First-principles data

r2SCAN gives monoclinic Be<sub>9</sub>C<sub>3</sub>N<sub>2</sub> (P2/m) a mass density of 2.54 g/cc, a signed distance to the hull of all other phases (positive above) of 44 meV atom⁻¹ and a cohesive energy of 5.33 eV/atom.